Task: estimate the MACE-MPA-0 (machine-learned potential) result for a V(As)⁰ center (site 1 of 4) in triclinic ordered Ga0.8Al0.2P0.2As0.8 [P1] (30-atom cell, chemical potentials of the pure elements).
Answer: formation enthalpy 3.14 eV